Calculated properties

Crystal & Space group & Case & Theory & Remark & Result \\
\hline
Ga$_3$InN$_3$Sb & Pm, no. 6 & - & r2SCAN & - & ΔH$_f$ -0.05 eV atom⁻¹ \\
AlGaAs$_2$ & P3m1, no. 156 & (0001) biaxial strain, ε$_∥$ = +1.5%, ε$_⊥$ = 0 & PBEsol & - & elastic strain energy 5.267 meV atom⁻¹; average of the two in-plane principal stresses (tension taken as positive) 2.484 GPa \\
Ni3Zn3Si & R-3m & - & HSE06 & - & theoretical bandgap energy 0.00 eV \\
In$_2$La$_4$Ca$_2$SO & I4/mmm, no. 139 & - & r2SCAN & - & ρ 5.312 g cm⁻³; average nearest-neighbor distance 2.740 Å; lattice constant a 7.507 Å; lattice constant c 10.13 Å; mean separation ⟨d⟩ between oxygen and its 6 closest neighbors 2.498 Å; mean separation ⟨d⟩ between sulfur and its 6 closest neighbors 2.730 Å \\
Ga5PAs3Sb & Imm2 & - & GFN1-xTB (tight binding) & - & θ$_D$^el 271.6 K \\
Ti4MoWAl6 & C2/m & - & HSE06 & - & θ$_D$^el 469.4 K \\
Be$_4$SO$_3$ & P$\bar{4}$3m, no. 215 & - & HSE06 & doubtful & hole effective mass (harmonic mean over directions) 0.658 mₑ \\
PbAu$_3$Sr$_2$ & R$\bar{3}$m, no. 166 & - & r2SCAN-L & - & ΔH$_f$ -0.52 eV atom⁻¹ \\